r²SCAN predicts that PtRh$_2$Nb (space group P4/mmm, No. 123) has a real part ε$_1$ of the complex permittivity for 633 nm light of 6.9 and an imaginary relative permittivity (2nk) at 633 nm of 43.
r²SCAN+U+rVV10 gives CoRb$_4$Br$_6$ (space group Cc, No. 9) a mean Rb Bader volume of 29.3 Å^3, a mean Co Bader volume of 14.2 Å^3 and a mean Br Bader volume of 44.5 Å^3.
r²SCAN gives AgPt$_3$Zr$_8$ (space group P4/mmm, No. 123) an elastic stiffness C11 of 223 GPa, an elastic stiffness C12 of 93.4 GPa, an elastic stiffness C13 of 109 GPa, an elastic stiffness C33 of 154 GPa, an elastic stiffness C44 of 71.0 GPa and an elastic stiffness C66 of 49.2 GPa.
r²SCAN+rVV10 predicts that Bi$_2$AuBa (space group Cmcm, No. 63) has a ΔH$_f$ of -0.63 eV per atom.
In experiments on Fe2NiO4 (inverse spinel, Fd-3m), the ordered moment is 2.22 μB (for Ni, octahedral B site, neutron diffraction). r²SCAN+U gives inverse spinel Fe$_2$NiO$_4$ (space group P4$_1$22, No. 91) a magnetic moment on the nickel atom of 1.65 μ_B.
r²SCAN predicts that Ru$_2$MgLa$_6$ (space group C2/m, No. 12) has a bulk elastic modulus of 35 GPa.
HSE gives Hf$_4$Ca$_3$SrO$_{12}$ (space group Pm, No. 6) a calculated VBM–CBM gap of 6.07 eV.
r²SCAN+U predicts that Mn$_{12}$O$_7$F$_{17}$ (space group P1, No. 1) has an ω$_p$ of 0.36 eV, an RMS Fermi velocity of 0.68 ×10⁵ m/s, a resistivity–mean free path product (ρλ) of 286 ×10⁻¹⁶ Ω m², a minimum unscreened plasma frequency of 0.22 eV, a Drude plasma energy (maximum over directions) of 0.49 eV and a best-axis ρλ of 175 ×10⁻¹⁶ Ω m².